Calculated properties

Ba4N2FCl [R-3m] by r²SCAN → lowest q = 0 optical phonon frequency ν<sub>opt</sub> (minus sign if imaginary) 27.09 cm-1
CoTa<sub>2</sub> [No. 140], -1% (110) biaxial strain by PET-OMAD-S (machine-learned potential) (remark: without LO-TO splitting) → ω<sub>max</sub>(Γ) 301 cm-1
Ca4BaTe5 [I4/mmm] by r²SCAN → density 4.425 g/cm³, average distance from each atom to its closest neighbor 3.181 Å, lattice parameter along the a axis 4.646 Å, unit-cell edge length c 32.52 Å, average of the 6 shortest interatomic distances from the Ba site 3.334 Å
AlFe<sub>2</sub>La [No. 166] by mBEEF → net spin moment 0.88 μB/atom
CuInMn<sub>2</sub>Te<sub>4</sub> [No. 121] by MACE-MPA-0+D3(BJ) (machine-learned potential) → V/N 30.4 A^3/atom
C4VMo7 [P3m1] by OFR2 → mean density of states in a window of roughly ±0.4 eV centred on E<sub>F</sub> 0.485 states/eV per atom, formation energy referenced to the P-3m1 phases of CV<sub>2</sub> and CMo<sub>2</sub> -15.24 meV/atom
ordered Sn<sub>0.75</sub>Ge<sub>0.25</sub>S<sub>0.5</sub>Se<sub>1.5</sub> [No. 156], under uniaxial strain of +2.4% in the [1-100] direction by SevenNet-0+D3(BJ) (machine-learned potential) → V/N 24.2 A^3/atom
Mg2Pb3S3Se2 [R-3m] by r²SCAN → lattice parameter along the a axis 4.054 Å, unit-cell edge length c 50.85 Å, density 6.363 g/cm³, average distance from each atom to its closest neighbor 2.823 Å
CuIn<sub>2</sub>IrMg<sub>4</sub> [No. 187] by r²SCAN → mean density of states in a window of roughly ±0.2 eV centred on E<sub>F</sub> 0.348 states/eV per atom
wolframite-type scandium niobate, +3% (001) biaxial strain by r2SCAN+D3(BJ) (remark: without LO-TO splitting) → ω<sub>max</sub>(Γ) 797 cm-1
ordered Hf<sub>0.6</sub>Zr<sub>0.4</sub>S<sub>1.2</sub>Se<sub>0.8</sub> [No. 156], under 1 GPa by HSE06+D3(BJ) → calculated band gap 0.67 eV
ordered ZrS<sub>0.5</sub>SeTe<sub>0.5</sub> [No. 156] by optB86b-vdW → mean density of states in a window of roughly ±0.2 eV centred on E<sub>F</sub> 0.227 states/eV per atom
Pt2SeS [Fmmm], -0.75% uniaxial strain along [100] by GGA-PBEsol → strain energy 0.447 meV/atom, uniaxial tensile stress (negative in compression) -0.964 GPa
AgPdTa [No. 40] by HISS (remark: doubtful) → formation energy referenced to the Cmcm phases of TaPd<sub>2</sub> and TaAg<sub>2</sub> 4.112 meV/atom
ordered BaHf<sub>0.5</sub>Zr<sub>0.5</sub>O<sub>3</sub> [No. 225], under 10 GPa by DD-r2SCANH → calculated E<sub>g</sub>^dir 5.809 eV
HfNiRu<sub>2</sub>Zr<sub>2</sub> [No. 107] by SevenNet-l3i5 (machine-learned potential) → V/N 17.2 A^3/atom